First-principles data

rev-vdW-DF2 predicts that BiSbTe3 (P3m1) (+4.5% uniaxial deformation along [11-20], cell otherwise fixed) has an energy relative to the unstrained structure of 13.90 meV/atom and a tension-positive uniaxial stress of 2.787 GPa. DFT (PBEsol) gives ordered Sn0.5Si0.5O2 (P21) (under biaxial strain of +3% in the (001) plane, other dimensions fixed) an energy relative to the unstrained structure of 1.972 meV/atom and a mean in-plane stress σ∥ (positive = tensile) of 0.902 GPa. DFT (PBEsol) gives wurtzite GaAs (uniaxial strain ε = +1.2% along [11-20]) an energy relative to the unstrained structure of 1.131 meV/atom and a tension-positive uniaxial stress of 1.330 GPa. HSE06 hybrid DFT gives chalcopyrite MgSiN2 (I-42d) (-1.6% uniaxial strain along [001]) (remark: doubtful: it includes the strain energy of another functional's geometry) an energy relative to the unstrained structure of -0.343 meV/atom. DFT (PBE) predicts that a sheet of Sb2Te3 (uniaxial strain of +1.6% parallel to the shortest primitive vector, no Poisson relaxation) has an energy relative to the unstrained structure of 1.434 meV/atom and a uniaxial stress (tension positive) of 0.912 N/m. CHGNet 0.3.0 (machine-learned potential) gives a sheet of tungsten sulfide WS2 (biaxial in-plane strain ε = +1%) an energy relative to the unstrained structure of 1.849 meV/atom and an avg. in-plane σ2D (tension > 0) of 0.871 N/m. PET-OMAD-S (machine-learned potential) gives dolomite CaMgC2O6 (R-3) (-1.2% (0001) biaxial strain) an energy relative to the unstrained structure of 1.970 meV/atom and a mean in-plane stress σ∥ (positive = tensile) of -2.439 GPa. PET-OMAD-S (machine-learned potential) gives the calcium gallium sulfide CaGa2S4 (Cccm) (uniaxial strain ε = -0.75% along [100]) an energy relative to the unstrained structure of 0.434 meV/atom and a tension-positive uniaxial stress of -0.864 GPa.